1. cyclo[CCCH(O)CHCHCH]* → cyclo[CCCCH(O)CHCH]* + H* on Mo(321): harmonic transition-state theory on rev-vdW-DF2 (remark: this method missed its lab check on barriers) log10 of the forward rate constant in s⁻¹ (200 °C) 4.7, log10 of the forward rate constant in s⁻¹ (300 °C) 6.2, log10 of the forward rate constant in s⁻¹ (400 °C) 7.2, log10 of the backward rate constant in s⁻¹ (300 °C, per site at unit coverages) 4.9
2. hydroxylated α-cristobalite SiO2(101) (single silanols, 4.9 OH/nm²), band of the Si-O stretch of OH bonded to Si (mixed with the bend of OH bonded to Si; motion of the slab's own bonds; 5 modes per cell) at the reacting site before the step O-H* + Hf(OMe)4 → O-Hf(OMe)3* + MeOH, supercell cross-section 1.6 nm²: r²SCAN+rVV10 (remark: such values missed their lab check in r2SCAN+rVV10) harmonic wavenumber of the band's lowest mode 889 cm-1, harmonic wavenumber of the band's highest mode 953 cm-1, harmonic wavenumber (as seen by a field normal to the surface) 926 cm-1, harmonic wavenumber (as seen by a field parallel to the surface) 908 cm-1
3. monoclinic hafnium oxide, hydrogen in an interstitial position next to hydrogen in an interstitial position (H_{i}–H_{i}), net spin moment: 1 μB for charge -1, 0 μB for charge -2, metastable defect configuration for charge -2: HSE06 hybrid DFT (remark: one charge is never the lowest (negative U); the pair isn't bound at some charges; one vibration describes it poorly; the host also self-traps holes; such values missed their lab check) emission width at 0 K (hole capture at charge -2) 0.47 eV
4. reaction PO2H(g) → PO2(g) + H(g): ωB97M-V//ωB97X-D3(BJ) (remark: not checked against measurements) bond dissociation energy at 0 K 3.42 eV